{"formula": "monoclinic W₂MoReTe₈", "sg": "Pm", "case": "-1.6% uniaxial strain along [100]", "xc": "PBE+D3(BJ)", "longest distance from W to its first shell of neighbours [Å]": 2.821, "mean transverse strain [%]": 0.584}
{"formula": "TiWO5", "sg": "Amm2", "xc": "PBE", "longest distance from W to its first shell of neighbours [Å]": 2.024}
{"formula": "monoclinic ordered W₀.₅Mo₀.₅S₀.₂₅Se₁.₇₅", "sg": "Cm", "case": "-0.75% biaxial strain in the (100) plane", "xc": "PBE+D3(BJ)", "longest distance from W to its first shell of neighbours [Å]": 2.536, "strain normal to the (100) plane [%]": 0.299}
{"formula": "orthorhombic WVO₄", "sg": "Pmma", "case": "-1% uniaxial strain along [100]", "xc": "PBE", "longest distance from W to its first shell of neighbours [Å]": 1.991, "mean transverse strain [%]": 0.355}
{"formula": "monoclinic ordered W₀.₃₇₅Mo₀.₆₂₅N", "sg": "Cm", "case": "+3% biaxial strain in the (001) plane", "xc": "PBE", "longest distance from W to its first shell of neighbours [Å]": 2.265, "strain normal to the (001) plane [%]": -2.120}
{"formula": "monoclinic ordered TaW₀.₅Mo₀.₅S₄", "sg": "Cm", "case": "+1.6% biaxial strain in the (001) plane", "xc": "r2SCAN+D3(BJ)", "longest distance from W to its first shell of neighbours [Å]": 2.431, "strain normal to the (001) plane [%]": -0.735}
{"formula": "W2MoN3", "sg": "Imm2", "xc": "r²SCAN", "longest distance from W to its first shell of neighbours [Å]": 2.222}
{"formula": "ZrTaWSi6", "sg": "P2", "case": "+1.5% uniaxial strain along [010]", "xc": "PBEsol", "longest distance from W to its first shell of neighbours [Å]": 2.806, "mean transverse strain [%]": -0.284}